Formula  Symmetry  System  Functional  Remark  Result
HfPt6Ga  P4/mmm  -  PET-OMat-S (machine-learned potential)  without LO-TO splitting  highest phonon wavenumber at q = 0 (without LO–TO splitting) 169 1/cm
TaMoW2  Fm-3m  -  LAK  doubtful  ⟨vF⟩ 7.884 10⁵ m/s
CsRb2TaPo4  I-42m  -  DFT-r2SCAN  -  calculated band gap 1.39 eV
In2Te5  C2/m  -  r2SCAN+D3(BJ)  without LO-TO splitting  highest phonon wavenumber at q = 0 (without LO–TO splitting) 203 1/cm
ordered Zr0.75Ti0.25VGe  I4mm  -  PET-MAD-S 1.6 (machine-learned potential)  -  second-order elastic constant C11 282.1 GPa; second-order elastic constant C12 36.99 GPa; second-order elastic constant C13 78.78 GPa; second-order elastic constant C33 270.5 GPa; second-order elastic constant C44 78.42 GPa
Cs2ZnSi  Cmcm  -  SevenNet-l3i5 (machine-learned potential)  -  ΔHf 0.02 eV atom⁻¹
LiInTe2  P-3m1  at 2 GPa  PBE0+SOC  -  lowest optical-branch frequency at the BZ center (negative for an imaginary mode) 90.72 1/cm
TaTi2C3  P4/nmm  -  DFT-r2SCAN  -  room-temperature resistivity 24.1 μΩ·cm